First-principles data

crystal; space group; theory; energy separation ΔE to the next valence band [eV]
Ga4O3(BO3)2; C2/m; r²SCAN; 0.01